Relaxed structures from a DFT study of a Si vacancy near the interface of HfO2/SiO2 on Si0.75Ge0.25(001) strained to Si

They can include metastable forms and reference structures, such as a clean host or a free molecule. Learned potentials proposed many of the starting structures, and made any amorphous part.

A periodic cell (Ge22H4Hf33O130Si99, charge -2), relaxed in r2SCAN:
288
Lattice="10.8885 0 0 0 10.8885 0 1.0626 -0.3853 38.1647" pbc="T T T"
O 2.777 2.752 0.017
O 8.328 8.108 0.102
Si 9.487 9.248 0.235
Si 1.619 1.627 0.344
Si 4.097 3.675 0.32
Si 1.999 6.978 0.336
Si 3.951 9.405 0.31
Si 7.193 6.989 0.43
Si 7.494 1.844 0.529
Si 9.172 3.578 0.506
Si 0.253 8.107 1.527
Si 8.503 0.054 1.633
Ge 5.557 8.227 1.606
Ge 2.977 0.162 1.7
Si 3.123 5.422 1.659
Si 5.614 2.45 1.815
Ge 0.103 2.715 1.765
Ge 8.266 5.366 1.75
Si 9.787 6.768 2.939
Si 1.531 9.557 2.913
Ge 6.84 9.802 2.948
Ge 1.697 4.044 3.026
Si 6.847 4.031 3.089
Si 4.333 6.822 3.101
Si 9.745 1.303 3.182
Si 5.246 0.583 4.045
Ge 8.317 8.227 4.303
Si 2.904 8.253 4.339
Si 0.253 -0.045 4.45
Ge 3.173 2.435 4.388
Si 8.318 2.74 4.421
Si 0.246 5.462 4.407
Si 5.625 5.451 4.493
Si 6.85 1.401 5.647
Si 4.284 9.738 5.614
Si 1.558 6.885 5.71
Si 9.694 9.547 5.732
Si 1.558 1.378 5.813
Si 4.213 4.096 5.774
Si 9.715 4.119 5.757
Si 6.992 6.861 5.781
Ge 8.269 0.04 7.051
Ge 5.607 2.765 7.141
Si 11.059 2.757 7.143
Ge 2.873 5.511 7.134
Si 8.38 5.515 7.136
Ge 11.031 8.169 7.127
Si 5.599 8.29 7.055
Si 2.927 0.043 7.153
Si 9.671 1.39 8.473
Si 1.512 4.132 8.524
Ge 6.985 4.162 8.529
Si 4.293 6.882 8.479
Ge 1.533 9.576 8.524
Si 6.964 9.563 8.508
Si 4.263 1.397 8.553
Si 9.696 6.827 8.571
Si 10.986 0.026 9.867
Si 5.657 0.052 9.904
Ge 8.33 2.726 9.932
Si 2.918 2.817 9.875
Si 5.599 5.521 9.901
Si 11.066 5.472 9.929
Ge 2.93 8.19 9.933
Si 8.323 8.219 9.904
Si 1.51 1.419 11.098
Si 9.676 4.135 11.268
Si 4.28 4.15 11.32
Si 1.533 6.827 11.313
Si 6.952 6.864 11.26
Si 4.338 9.586 11.264
Si 9.658 9.573 11.325
Si 6.968 1.367 11.373
Ge 2.916 0.13 12.481
Ge 11.033 2.683 12.533
Si 5.625 2.76 12.733
Ge 8.3 5.503 12.666
Si 2.948 5.552 12.691
Ge 5.65 8.217 12.733
Si 11.061 8.207 12.658
Si 8.305 0.004 12.782
Ge 1.539 4.09 13.885
Si 1.612 9.617 13.864
Si 4.252 1.355 14.049
Si 9.741 1.342 14.057
Si 6.956 4.123 14.137
Si 9.71 6.872 14.06
Si 4.211 6.925 14.177
Ge 7.007 9.547 14.338
Si 2.616 2.514 15.223
Si 10.883 5.233 15.217
Si 0.52 0.199 15.293
Si 8.681 2.995 15.305
Si 3.231 8.787 15.334
Si 5.822 5.773 15.436
Si 5.02 10.442 15.378
Si 8.224 7.852 15.615
O 1.545 1.393 15.762
O 9.782 4.127 15.81
O 7.036 6.768 15.905
H 0.749 5.846 16.334
O 3.063 3.297 16.585
O 8.14 2.228 16.657
O 11.161 10.27 16.713
H 5.24 -0.012 16.791
O 2.451 8.667 16.821
O 5.121 5.398 16.873
O 8.875 8.078 17.128
Si 1.253 9.38 17.666
Si 2.587 3.386 18.119
O 6.459 3.543 18.124
Si 7.853 2.72 18.163
O 1.062 3.981 18.24
O 10.021 5.919 18.19
Si 5.303 4.661 18.282
Si 9.771 7.512 18.356
O 11.2 8.268 18.385
O 9.222 3.467 18.666
O 2.675 1.918 18.773
O 3.813 4.233 18.802
Si 10.496 4.491 18.808
O 1.941 10.273 18.84
O 7.481 1.482 19.118
O 5.927 5.598 19.46
Si 2.052 0.759 19.686
O 8.997 7.753 19.802
O 11.439 1.276 20.064
O 6.661 10.073 20.156
Si 7.528 0.549 20.418
O 10.726 4.721 20.388
O 9.117 0.245 20.643
O 2.911 0.564 21.043
Si 6.385 5.19 20.961
Si 10.386 1.028 21.235
O 7.829 4.531 21.235
Si 9.194 7.989 21.394
Hf 6 8.793 21.477
O 5.285 4.156 21.599
O 6.387 6.657 21.681
O 7.055 1.224 21.803
O 3.249 5.752 21.83
O 10.364 8.945 21.772
Hf 9.716 4.459 21.991
O 4.149 8.223 22.046
O 10.029 2.412 22.081
O 9.319 6.575 22.244
O 7.855 8.569 22.228
O 2.855 3.134 22.333
O 1.55 7.69 22.323
Si 3.889 4.36 22.355
O 11.048 0.274 22.512
Si 3.015 7.179 22.539
O 5.394 10.269 22.743
Hf 3.148 1.023 22.949
O 11.293 4.803 23.313
Hf 0.694 9.227 23.302
Hf 7.584 6.628 23.503
O 2.589 9.946 23.459
Hf 6.58 0.844 23.697
O 4.902 1.947 23.75
O 1.595 1.803 23.9
O 3.841 4.596 24.013
O 6.473 4.998 23.982
Hf 10.438 1.529 24.137
O 8.861 4.856 24.119
O 8.411 1.967 24.172
O 3.351 7.202 24.213
O 5.883 7.607 24.212
Hf 1.849 3.817 24.342
Hf 4.443 9.189 24.3
O 11.465 7.817 24.832
Hf 10.432 6.021 24.904
O 10.639 10.587 24.904
O 8.734 7.442 24.957
O 6.23 10.139 25.055
O 3.726 0.317 25.227
Hf 7.503 3.596 25.181
Hf 5.045 5.91 25.153
O 11.006 3.06 25.429
O 1.385 5.469 25.631
O 6.584 1.661 25.708
Hf 4.546 2.177 25.894
O 2.724 2.996 26.062
O 5.589 3.996 26.089
Hf 2.164 7.302 26.182
O 3.724 8.758 26.201
O 6.708 6.252 26.487
O 3.764 6.007 26.67
O 8.606 9.756 26.693
O 9.796 5.981 26.776
Hf 6.819 -0.259 26.929
O 1.465 0.756 27.006
Hf 8.304 7.572 26.958
O 1.29 9.102 27.039
Hf 10.527 10.401 26.966
O 8.003 3.742 27.069
Hf 3.026 10.453 27.086
O 9.931 1.434 27.199
Hf 0.95 2.695 27.337
O 4.707 0.862 27.516
O 6.495 8.803 27.723
Hf 6.521 4.898 28.065
O 1.966 6.894 28.238
O 9.979 7.932 28.186
O 7.278 1.12 28.354
O 10.399 3.899 28.359
O 2.255 3.774 28.479
Hf 8.888 2.479 28.554
O 4.921 3.65 28.614
Hf 3.391 5.453 28.667
O 8.029 6.163 28.713
Hf 9.961 5.834 28.93
O 5.236 6.371 29.01
O 2.781 9.715 29.044
O 10.631 10.317 29.038
Hf 0.842 8.491 29.155
Hf 5.615 1.866 29.39
O 0.936 1.852 29.493
O 7.315 3.455 29.571
Hf 5.768 8.315 29.566
O 5.431 10.48 29.835
O 3.738 1.496 30.043
O 11.086 6.908 30.266
O 9.299 1.865 30.433
Hf 2.365 2.953 30.371
O 2.915 5.087 30.54
O 7.386 8.186 30.531
Hf 3.627 10.354 30.704
Hf 10.915 0.47 30.756
O 9.549 4.657 30.881
O 4.407 8.459 31.05
O 0.912 9.336 31.053
O 5.855 2.496 31.406
Hf 7.941 3.226 31.584
O 1.955 0.834 31.744
O 1.053 3.663 31.807
Si 10.578 4.485 32.114
Si 7.718 8.369 32.106
O 3.508 3.357 32.231
O 7.066 4.909 32.224
O 9.179 7.799 32.343
Hf 11.172 7.851 32.338
O 9.89 0.066 32.425
O 2.398 7.19 32.422
O 7.481 9.916 32.479
Hf 2.521 5.16 32.643
Si 4.838 2.58 32.696
O 7.81 1.659 32.761
O 11.241 5.792 32.776
O 6.498 7.562 32.909
O 3.199 9.813 32.857
O 4.264 1.077 32.994
Si 8.423 0.212 33.096
O 4.718 5.921 33.093
Si 2.744 0.457 33.153
O 9.731 3.574 33.191
Hf 4.046 7.928 33.159
Si 6.37 5.909 33.257
O 5.444 3.286 34.026
O 11.18 8.713 34.099
O 1.905 0.772 34.446
O 2.437 5.164 34.58
O 8.301 0.033 34.709
O 7.176 5.813 34.658
Si 9.964 3.412 34.882
O 3.404 7.557 34.981
O 11.497 2.869 35.169
O 3.487 2.5 35.441
O 8.754 2.485 35.363
O 9.622 4.898 35.392
O 9.246 7.449 35.367
Si 10.739 8.12 35.544
O 6.182 1.462 35.585
Si 1.945 1.941 35.603
Si 5.121 2.721 35.569
Si 8.476 6.043 35.635
Si 2.421 6.399 35.636
Si 7.801 1.203 35.725
O 11.8 6.938 35.84
O 5.52 3.635 36.844
O 10.816 9.182 36.78
O 1.823 1.245 37.035
O 2.801 5.796 37.081
O 7.862 5.978 37.118
O 8.122 0.798 37.227
H 5.667 9.552 37.239
H 10.707 3.639 37.339
O 3.999 7.819 37.968

A periodic cell (Ge22H4Hf33O130Si99, charge -2), relaxed in r2SCAN:
288
Lattice="10.8885 0 0 0 10.8885 0 1.0626 -0.3853 38.1647" pbc="T T T"
O 2.864 2.749 0.025
O 8.377 8.044 0.121
Si 1.609 1.746 0.344
Si 4.063 3.85 0.253
Si 2.014 7.049 0.338
Si 9.481 9.242 0.25
Si 4.086 9.368 0.315
Si 7.506 1.787 0.533
Si 9.134 3.567 0.523
Si 7.21 6.965 0.477
Ge 2.835 0.049 1.549
Si 0.26 8.125 1.545
Si 5.679 2.764 1.646
Si 8.52 0.023 1.661
Si 3.082 5.493 1.672
Ge 5.624 8.229 1.705
Ge 0.08 2.757 1.775
Ge 8.27 5.338 1.825
Si 4.308 1.346 2.962
Ge 1.543 4.226 3.025
Si 9.793 6.79 2.997
Si 1.555 9.505 2.994
Si 4.372 6.786 3.137
Ge 6.985 9.731 3.087
Si 9.769 1.293 3.18
Si 6.958 3.953 3.253
Ge 2.937 2.737 4.351
Si 2.979 8.226 4.399
Ge 8.392 8.204 4.371
Si 5.804 0.414 4.549
Si 5.678 5.417 4.537
Si 0.157 5.479 4.477
Si 0.275 10.84 4.46
Si 8.179 2.335 4.603
Si 9.646 3.971 5.719
Si 1.572 6.858 5.727
Si 4.391 9.677 5.707
Si 1.595 1.37 5.807
Si 4.334 3.998 5.811
Si 7.049 6.826 5.827
Si 9.68 9.631 5.787
Ge 8.255 0.358 6.973
Ge 5.737 2.352 6.968
Si 0.211 2.75 7.149
Si 8.395 5.406 7.141
Ge 2.949 5.466 7.143
Si 5.688 8.264 7.13
Si 2.984 0.037 7.157
Ge 11.036 8.173 7.151
Ge 6.936 3.991 8.421
Si 9.761 1.375 8.52
Si 1.551 4.124 8.526
Si 4.355 6.845 8.5
Ge 1.573 9.561 8.514
Si 7.061 9.669 8.455
Si 4.282 1.386 8.583
Si 9.696 6.785 8.556
Si 5.689 0.033 9.907
Si 11.054 -0.003 9.898
Ge 8.365 2.718 9.919
Si 2.94 2.808 9.891
Si 5.651 5.434 9.868
Si 11.092 5.466 9.924
Ge 2.978 8.171 9.928
Si 8.351 8.233 9.865
Si 1.556 1.402 11.123
Si 6.988 6.836 11.21
Si 4.317 4.126 11.327
Si 9.701 4.125 11.261
Si 1.568 6.813 11.305
Si 9.697 9.541 11.322
Si 4.382 9.564 11.266
Si 7.009 1.351 11.367
Ge 2.97 0.112 12.494
Ge 11.047 2.664 12.53
Si 5.668 2.738 12.737
Si 2.98 5.534 12.685
Ge 8.336 5.503 12.653
Ge 5.683 8.172 12.712
Si 11.099 8.186 12.663
Si 8.339 -0.02 12.774
Ge 1.565 4.071 13.873
Si 1.647 9.603 13.865
Si 4.3 1.338 14.066
Si 9.763 1.322 14.06
Si 6.993 4.119 14.128
Si 9.745 6.853 14.064
Si 4.239 6.908 14.174
Ge 7.035 9.515 14.317
Si 2.645 2.5 15.217
Si 10.916 5.211 15.216
Si 0.549 0.186 15.288
Si 8.709 2.983 15.303
Si 3.262 8.772 15.338
Si 5.851 5.761 15.43
Si 5.062 10.414 15.381
Si 8.251 7.836 15.609
O 1.576 1.378 15.76
O 9.818 4.104 15.819
O 7.066 6.751 15.912
H 0.782 5.822 16.335
O 3.075 3.295 16.582
O 8.156 2.225 16.659
O 11.189 10.259 16.712
H 5.302 -0.064 16.799
O 2.482 8.656 16.83
O 5.139 5.39 16.867
O 8.896 8.077 17.127
Si 1.278 9.369 17.665
Si 2.6 3.381 18.114
O 6.473 3.543 18.129
Si 7.866 2.719 18.16
O 1.075 3.974 18.249
O 10.035 5.915 18.191
Si 5.314 4.658 18.276
Si 9.79 7.51 18.352
O 11.222 8.261 18.389
O 9.232 3.465 18.675
O 2.687 1.913 18.77
O 3.825 4.228 18.8
Si 10.508 4.488 18.805
O 1.956 10.265 18.847
O 7.49 1.484 19.12
O 5.931 5.596 19.459
Si 2.061 0.756 19.681
O 9.014 7.752 19.802
O 0.558 1.274 20.06
O 6.666 10.076 20.158
Si 7.535 0.552 20.418
O 10.732 4.723 20.389
O 9.123 0.246 20.649
O 2.915 0.57 21.044
Si 6.38 5.191 20.961
Si 10.394 1.031 21.232
O 7.826 4.538 21.248
Si 9.197 7.99 21.392
Hf 5.999 8.794 21.472
O 5.281 4.158 21.604
O 6.376 6.657 21.684
O 7.059 1.226 21.805
O 3.246 5.759 21.835
O 10.356 8.954 21.787
Hf 9.717 4.464 21.985
O 10.032 2.414 22.079
O 4.147 8.231 22.059
O 9.322 6.578 22.248
O 7.851 8.564 22.223
O 2.846 3.143 22.335
O 1.547 7.697 22.328
Si 3.885 4.365 22.357
O 11.06 0.284 22.512
Si 3.011 7.186 22.544
O 5.401 10.268 22.744
Hf 3.139 1.032 22.946
O 11.287 4.81 23.318
Hf 0.693 9.236 23.305
Hf 7.579 6.629 23.498
O 2.589 9.954 23.463
Hf 6.576 0.85 23.694
O 4.896 1.949 23.747
O 1.591 1.814 23.909
O 3.837 4.599 24.017
O 6.466 5.003 23.989
Hf 10.435 1.54 24.131
O 8.856 4.863 24.125
O 8.407 1.976 24.174
O 3.345 7.205 24.219
O 5.879 7.61 24.215
Hf 1.844 3.827 24.345
Hf 4.441 9.193 24.297
O 11.46 7.828 24.838
Hf 10.425 6.031 24.903
O 10.633 10.601 24.907
O 8.725 7.449 24.956
O 6.221 10.147 25.059
O 3.717 0.33 25.234
Hf 7.499 3.603 25.182
Hf 5.038 5.918 25.155
O 10.998 3.068 25.432
O 1.377 5.479 25.636
O 6.577 1.67 25.708
Hf 4.538 2.188 25.889
O 2.716 3.008 26.07
O 5.584 4.006 26.097
Hf 2.156 7.313 26.186
O 3.715 8.768 26.202
O 6.697 6.268 26.493
O 3.757 6.017 26.676
O 8.601 9.767 26.693
O 9.788 5.995 26.778
Hf 6.815 -0.245 26.927
O 1.457 0.769 27.015
Hf 8.297 7.582 26.955
O 1.282 9.116 27.044
Hf 10.521 10.415 26.967
O 7.994 3.755 27.072
Hf 3.02 10.466 27.084
O 9.923 1.447 27.207
Hf 0.939 2.708 27.336
O 4.696 0.882 27.52
O 6.488 8.819 27.728
Hf 6.511 4.911 28.064
O 1.953 6.905 28.243
O 9.97 7.945 28.19
O 7.266 1.135 28.356
O 10.389 3.913 28.366
O 2.241 3.787 28.486
Hf 8.878 2.493 28.556
O 4.907 3.669 28.621
Hf 3.381 5.465 28.67
O 8.02 6.174 28.714
Hf 9.953 5.85 28.93
O 5.224 6.386 29.014
O 2.77 9.725 29.048
O 10.618 10.33 29.044
Hf 0.83 8.506 29.159
Hf 5.599 1.881 29.383
O 0.92 1.864 29.505
O 7.303 3.473 29.573
Hf 5.756 8.327 29.564
O 5.418 10.494 29.836
O 3.724 1.51 30.049
O 11.072 6.924 30.275
O 9.282 1.88 30.439
Hf 2.349 2.967 30.374
O 2.903 5.103 30.547
O 7.369 8.188 30.538
Hf 3.615 10.369 30.703
Hf 10.897 0.485 30.762
O 9.535 4.671 30.894
O 4.398 8.474 31.055
O 0.896 9.353 31.062
O 5.839 2.518 31.4
Hf 7.924 3.248 31.581
O 1.941 0.852 31.754
O 1.04 3.681 31.815
Si 10.564 4.5 32.124
Si 7.702 8.387 32.11
O 3.488 3.37 32.237
O 7.065 4.931 32.247
Hf 11.157 7.866 32.342
O 9.87 0.092 32.44
O 2.385 7.206 32.425
O 9.164 7.821 32.353
O 7.463 9.938 32.467
Hf 2.505 5.177 32.645
Si 4.823 2.597 32.686
O 7.787 1.686 32.764
O 11.228 5.806 32.787
O 6.49 7.582 32.928
O 3.19 9.831 32.861
O 4.255 1.097 33.005
Si 8.395 0.236 33.093
O 4.711 5.939 33.103
Si 2.735 0.473 33.155
O 9.725 3.586 33.207
Hf 4.037 7.944 33.153
Si 6.361 5.929 33.277
O 5.435 3.31 34.01
O 11.157 8.719 34.111
O 1.903 0.787 34.457
O 2.438 5.185 34.588
O 8.24 0.056 34.706
O 7.153 5.832 34.69
Si 9.953 3.429 34.892
O 3.39 7.592 34.981
O 11.489 2.886 35.185
O 3.471 2.543 35.441
O 8.754 2.492 35.383
O 9.604 4.911 35.407
O 9.224 7.457 35.396
Si 1.939 1.966 35.597
Si 5.1 2.791 35.555
Si 2.417 6.427 35.635
Si 10.722 8.122 35.556
Si 7.783 1.226 35.738
O 6.17 1.545 35.651
Si 8.457 6.052 35.666
O 11.787 6.941 35.844
O 5.446 3.789 36.783
O 10.806 9.181 36.794
O 1.85 1.274 37.041
O 2.819 5.858 37.088
O 8.122 0.772 37.224
O 7.858 5.966 37.159
H 10.641 3.621 37.344
H 5.801 9.538 37.258
O 4.048 7.872 37.971

A periodic cell (Ge22H4Hf33O130Si99, charge -1, net moment 1 μB), relaxed in r2SCAN:
288
Lattice="10.8885 0 0 0 10.8885 0 1.0626 -0.3853 38.1647" pbc="T T T"
O 8.346 8.094 0.149
Si 4.021 3.831 0.205
Si 9.47 9.271 0.236
Si 1.617 1.692 0.284
Si 1.985 7.047 0.317
Si 4.021 9.419 0.266
Si 7.198 6.982 0.436
Si 7.484 1.828 0.474
Si 9.167 3.571 0.499
Si 0.273 8.181 1.531
Ge 3.066 0.253 1.581
Si 5.577 2.629 1.569
Si 3.084 5.479 1.65
Ge 5.561 8.22 1.623
Si 8.467 0.066 1.651
Ge 0.097 2.698 1.759
Ge 8.272 5.355 1.757
Si 9.816 6.779 2.933
Si 1.62 9.629 2.901
Ge 1.7 4.038 3.013
Ge 6.845 9.771 2.982
Si 6.83 4.005 3.087
Si 4.337 6.815 3.108
Si 9.753 1.286 3.183
Si 2.911 8.238 4.344
Ge 8.351 8.209 4.332
Si 0.29 -0.043 4.447
Si 5.348 0.319 4.389
Ge 3.221 2.439 4.378
Si 8.309 2.702 4.418
Si 0.251 5.441 4.415
Si 5.636 5.439 4.494
Si 1.572 6.856 5.718
Si 9.748 9.529 5.743
Si 1.61 1.355 5.813
Si 6.936 1.374 5.765
Si 4.257 4.073 5.789
Si 9.722 4.085 5.757
Si 7.026 6.822 5.794
Si 4.266 9.592 5.765
Ge 8.354 -0.001 7.118
Si 0.208 2.733 7.142
Ge 2.898 5.483 7.143
Ge 11.063 8.14 7.148
Si 5.651 8.204 7.138
Si 2.934 0.019 7.206
Ge 5.632 2.749 7.187
Si 8.407 5.478 7.155
Si 9.733 1.371 8.514
Si 1.536 4.11 8.536
Si 4.314 6.824 8.529
Si 7.007 9.532 8.546
Si 4.288 1.373 8.586
Ge 7.017 4.14 8.565
Si 9.72 6.8 8.587
Ge 1.547 9.543 8.563
Si 5.688 0.025 9.927
Si 11.022 -0.001 9.914
Si 2.939 2.795 9.897
Si 11.091 5.448 9.945
Si 5.628 5.482 9.946
Si 8.356 8.184 9.937
Ge 8.367 2.699 9.956
Ge 2.957 8.162 9.961
Si 1.545 1.396 11.13
Si 9.705 4.113 11.29
Si 1.556 6.799 11.333
Si 6.98 6.837 11.291
Si 4.368 9.56 11.285
Si 6.998 1.341 11.395
Si 4.303 4.116 11.353
Si 9.684 9.543 11.356
Ge 2.952 0.106 12.507
Ge 11.057 2.658 12.553
Si 2.97 5.527 12.711
Ge 8.328 5.475 12.693
Si 11.089 8.179 12.683
Si 8.328 -0.025 12.806
Si 5.654 2.729 12.759
Ge 5.677 8.195 12.754
Ge 1.56 4.068 13.9
Si 1.639 9.595 13.88
Si 4.281 1.329 14.078
Si 9.763 1.319 14.072
Si 9.736 6.847 14.082
Si 6.977 4.1 14.16
Si 4.231 6.909 14.19
Ge 7.026 9.525 14.36
Si 2.636 2.494 15.24
Si 10.909 5.209 15.239
Si 0.54 0.174 15.305
Si 8.703 2.969 15.324
Si 5.834 5.755 15.449
Si 3.25 8.766 15.358
Si 5.043 10.417 15.408
Si 8.243 7.83 15.629
O 1.566 1.368 15.764
O 9.807 4.101 15.817
O 7.056 6.744 15.906
H 0.783 5.821 16.349
O 3.07 3.289 16.593
O 8.162 2.198 16.667
O 11.176 10.242 16.716
H 5.271 -0.038 16.818
O 2.465 8.644 16.834
O 5.111 5.398 16.874
O 8.891 8.07 17.131
Si 1.265 9.358 17.683
Si 2.591 3.374 18.131
O 6.468 3.546 18.08
Si 7.854 2.712 18.167
O 1.065 3.968 18.243
O 10.024 5.903 18.178
Si 5.306 4.652 18.281
Si 9.779 7.495 18.366
O 11.211 8.246 18.392
O 9.223 3.457 18.668
O 2.681 1.901 18.768
O 3.82 4.22 18.805
Si 10.499 4.481 18.814
O 1.95 10.26 18.844
O 7.453 1.488 19.122
O 5.936 5.584 19.453
Si 2.054 0.749 19.691
O 8.996 7.738 19.799
O 11.44 1.27 20.055
O 6.655 10.069 20.149
Si 7.521 0.544 20.416
O 10.726 4.724 20.388
O 9.114 0.25 20.619
O 2.911 0.559 21.045
Si 6.379 5.189 20.962
Si 10.379 1.028 21.223
O 7.823 4.53 21.235
Si 9.188 7.989 21.391
Hf 5.989 8.796 21.477
O 5.276 4.157 21.594
O 6.377 6.659 21.672
O 7.057 1.215 21.804
O 3.24 5.753 21.823
O 10.358 8.951 21.756
Hf 9.708 4.46 21.99
O 4.136 8.226 22.034
O 10.021 2.413 22.067
O 9.314 6.577 22.242
O 7.848 8.57 22.221
O 2.845 3.135 22.325
Si 3.879 4.361 22.349
O 1.538 7.691 22.315
O 11.037 0.277 22.503
Si 3.003 7.181 22.529
O 5.381 10.274 22.739
Hf 3.139 1.027 22.951
O 11.284 4.809 23.307
Hf 0.684 9.23 23.291
Hf 7.574 6.635 23.496
O 2.576 9.947 23.454
Hf 6.569 0.846 23.695
O 4.894 1.954 23.744
O 1.582 1.808 23.895
O 3.83 4.597 24.006
O 6.461 5.006 23.973
Hf 10.426 1.534 24.125
O 8.851 4.861 24.112
O 8.399 1.975 24.164
O 3.339 7.205 24.204
O 5.87 7.615 24.196
Hf 1.837 3.823 24.335
Hf 4.429 9.192 24.291
O 11.454 7.824 24.824
Hf 10.421 6.029 24.895
O 8.723 7.451 24.947
O 10.626 10.594 24.895
Hf 5.03 5.919 25.14
O 6.213 10.144 25.052
O 3.709 0.33 25.216
Hf 7.492 3.602 25.168
O 10.992 3.069 25.418
O 1.373 5.476 25.626
O 6.572 1.668 25.703
Hf 4.534 2.191 25.883
O 2.71 3.005 26.057
O 5.578 4.007 26.08
Hf 2.149 7.311 26.174
O 3.709 8.767 26.193
O 6.692 6.268 26.474
O 3.752 6.017 26.664
O 8.592 9.765 26.682
O 9.784 5.993 26.767
Hf 6.806 -0.251 26.921
Hf 8.29 7.582 26.945
O 1.448 0.767 26.999
O 1.274 9.113 27.03
Hf 10.512 10.412 26.952
O 7.989 3.755 27.056
Hf 3.009 10.466 27.071
O 9.915 1.446 27.187
Hf 0.932 2.707 27.322
O 4.688 0.877 27.506
O 6.485 8.809 27.715
Hf 6.503 4.911 28.045
O 1.943 6.901 28.231
O 9.964 7.943 28.179
O 7.261 1.131 28.345
O 10.382 3.912 28.351
Hf 8.871 2.493 28.536
O 2.235 3.786 28.473
O 4.9 3.662 28.597
Hf 3.372 5.464 28.656
O 8.013 6.172 28.698
Hf 9.945 5.849 28.916
O 5.218 6.38 29.002
O 2.761 9.723 29.033
O 10.611 10.329 29.028
Hf 0.823 8.504 29.145
Hf 5.592 1.88 29.361
O 0.913 1.864 29.485
O 7.294 3.472 29.553
Hf 5.753 8.319 29.55
O 5.412 10.484 29.815
O 3.72 1.508 30.034
O 11.063 6.925 30.267
O 9.275 1.884 30.423
Hf 2.342 2.962 30.358
O 2.9 5.1 30.537
O 7.368 8.177 30.523
Hf 10.89 0.485 30.739
Hf 3.613 10.364 30.683
O 9.525 4.674 30.875
O 4.394 8.468 31.044
O 0.889 9.352 31.047
O 5.833 2.514 31.378
Hf 7.915 3.248 31.556
O 1.934 0.85 31.729
O 1.031 3.683 31.798
Si 10.556 4.505 32.102
Si 7.694 8.387 32.094
O 3.478 3.365 32.227
O 7.055 4.931 32.225
Hf 11.148 7.868 32.322
O 9.863 0.086 32.416
O 2.376 7.204 32.414
O 9.156 7.826 32.354
O 7.449 9.939 32.442
Hf 2.496 5.175 32.627
O 7.782 1.688 32.749
Si 4.815 2.588 32.659
O 11.218 5.808 32.774
O 3.178 9.825 32.845
O 6.48 7.584 32.912
O 4.248 1.088 32.982
Si 8.389 0.234 33.062
Si 2.724 0.469 33.129
O 4.703 5.936 33.093
Hf 4.03 7.943 33.134
O 9.713 3.595 33.186
Si 6.353 5.93 33.252
O 5.437 3.294 33.984
O 11.161 8.723 34.1
O 1.883 0.787 34.423
O 2.419 5.187 34.578
O 8.243 0.05 34.677
O 7.155 5.832 34.664
Si 9.944 3.433 34.861
O 3.388 7.59 34.974
O 11.477 2.893 35.162
O 3.467 2.521 35.41
O 8.746 2.498 35.365
O 9.602 4.91 35.403
O 9.227 7.465 35.391
Si 5.094 2.772 35.518
Si 10.723 8.135 35.54
O 6.17 1.53 35.64
Si 1.925 1.963 35.562
Si 8.457 6.057 35.632
Si 2.41 6.43 35.618
Si 7.786 1.22 35.7
O 11.788 6.963 35.861
O 5.442 3.768 36.753
O 10.785 9.198 36.788
O 1.81 1.27 37.005
O 2.804 5.849 37.078
O 7.853 5.989 37.13
O 8.154 0.759 37.185
H 5.774 9.506 37.195
H 10.714 3.637 37.341
O 4.011 7.876 37.97
O 3.784 2.483 38.136
